RuRhCo2 (space group P3m1) / SevenNet-l3i5 (machine-learned potential) / lowest Γ-point phonon frequency excluding acoustic modes (imaginary reported as negative): 84.33 cm^-1
ferrous disulfide (space group Pnnm), with the lattice vectors of FeSe₂ / DFT-PBEsol / lowest Γ-point phonon frequency excluding acoustic modes (imaginary reported as negative): 160.3 cm^-1
ordered Hf₀.₂₅Zr₀.₇₅S₂ (space group P4̄m2) / MACE-MPA-0 (machine-learned potential) / lowest Γ-point phonon frequency excluding acoustic modes (imaginary reported as negative): -35.96 cm^-1
HfO2 (space group P42/nmc), at 20 GPa / DFT-PBEsol / lowest Γ-point phonon frequency excluding acoustic modes (imaginary reported as negative): 124.7 cm^-1 / ε∞ (isotropic average): 5.108; vs measured: HfO2 (phase not stated) at ambient pressure: electronic permittivity = 4 (from refractive index squared)
lithium-intercalated graphite (LiC₆), biaxially strained by -3% in the (0001) plane / GFN1-xTB (tight binding) / lowest Γ-point phonon frequency excluding acoustic modes (imaginary reported as negative): -189.9 cm^-1
ordered In₀.₇₅Ga₀.₂₅N (space group Cm) / PET-OMat-S (machine-learned potential) / lowest Γ-point phonon frequency excluding acoustic modes (imaginary reported as negative): 88.46 cm^-1
wurtzite AlAs (space group P63mc) / DFT-PBEsol / lowest Γ-point phonon frequency excluding acoustic modes (imaginary reported as negative): 67.02 cm^-1 / ε∞ (isotropic average): 9.583; vs measured: AlAs (phase not stated): electronic permittivity = 8.16 (printed as refractive index squared)
Pb₂TiHfO₆ (space group Amm2) / MACE-MPA-0 (machine-learned potential) / lowest Γ-point phonon frequency excluding acoustic modes (imaginary reported as negative): -66.15 cm^-1
trimagnesium diarsenide (space group Pn3̄m), biaxially strained by +2.4% in the (001) plane / DFT (LDA) / lowest Γ-point phonon frequency excluding acoustic modes (imaginary reported as negative): -56.76 cm^-1
WCrO₆ (space group P6/mmm) / PET-OMat-S (machine-learned potential) / lowest Γ-point phonon frequency excluding acoustic modes (imaginary reported as negative): -324.6 cm^-1
cadmium monoxide (space group F4̄3m), biaxially strained by -1.5% in the (001) plane / DFT (LDA) / lowest Γ-point phonon frequency excluding acoustic modes (imaginary reported as negative): 348.6 cm^-1
4H-carborundum, -4.5% biaxial (0001) strain at constant perpendicular cell length / DFT-PBEsol / lowest Γ-point phonon frequency excluding acoustic modes (imaginary reported as negative): 185.2 cm^-1 / ε∞ (isotropic average): 7.080; vs measured: unstrained SiC (4H, P63mc): electronic permittivity = 6.78 (along c)